First-principles data

r²SCAN+U+rVV10 predicts that TlNiCrCl$_{6}$ (P312) has a mean Ni spin magnetic moment including the spin polarization it induces of 2 μB and a mean Cr spin magnetic moment including the spin polarization it induces of 3 μB.
r²SCAN+U gives CoSc$_{2}$TiO$_{6}$ (R3) a mean Co spin magnetic moment including the spin polarization it induces of 3 μB.
r2SCAN meta-GGA predicts that La$_{2}$FeSbO$_{7}$ (Imma) has a mean Fe spin magnetic moment including the spin polarization it induces of 4.88 μB.
r2SCAN meta-GGA predicts that CoNi$_{2}$Zn$_{4}$ (I4/mmm) (remark: With all its spins parallel, the crystal lies 22 meV per spin above this order in r2SCAN, which is far less than in the model. So its spins don't follow the model, and none of these values can be relied on) has a mean Co spin magnetic moment including the spin polarization it induces of 0.57 μB.